At the GGA-PBE level, Al4AsP3 (space group P-4m2) shows a bulk modulus K of 79 GPa.
According to EAM (force field), AgCoCu6 (space group P4/mmm) has a bulk modulus K of 115 GPa.
At the PET-OMat-S (machine-learned potential) level, CoPd3Si4 (space group Pm) shows a bulk modulus K of 154 GPa.
According to MACE-MPA-0 (machine-learned potential), Hf2O6PbSr (space group P4/mmm) has a bulk modulus K of 168 GPa.
At the GGA-PBEsol level, orthorhombic FeS2 shows a bulk modulus K of 174 GPa. In experiments on it, the bulk modulus is 146.5 GPa (marcasite, 298 K, DAC XRD compression).
According to PET-OMAD-S (machine-learned potential), Cl6Cs2CuSc (space group P-3m1) has a bulk modulus K of 17 GPa.
According to GFN1-xTB (tight binding), N4PbSi2 (space group I-42d) has a bulk modulus K of 135 GPa.
According to MACE-MPA-0+D3(BJ) (machine-learned potential), Hf3SnO8 (space group P-43m) has a bulk modulus K of 229 GPa.
According to MACE-MPA-0 (machine-learned potential), Cd2Zn3SeTe4 (space group R3m) has a bulk modulus K of 42 GPa.
At the LDA level, L12 Ga3Sc (space group Pm-3m) shows a bulk modulus K of 91 GPa.
At the PET-MAD-S 1.6+D3(BJ) (machine-learned potential) level, GaN5Sc4 (space group C2/m) shows a bulk modulus K of 208 GPa.
According to revTPSS, diamond cubic Si (space group Fd-3m) has a bulk modulus K of 94 GPa. Experiment gives it a bulk modulus of 97.9 GPa (298 K, adiabatic, Voigt-Reuss-Hill average).
According to CHGNet 0.3.0 (machine-learned potential), Sr2VMnO6 (space group P4/mmm) has a bulk modulus K of 130 GPa.
At the LDA level, GeSi (space group P3m1) shows a bulk modulus K of 86 GPa.
At the MACE-MPA-0 (machine-learned potential) level, CeO2STi (space group P4/mmm) shows a bulk modulus K of 155 GPa.
According to PET-OMat-S (machine-learned potential), MoSi8TiW2 (space group Cmmm) has a bulk modulus K of 192 GPa.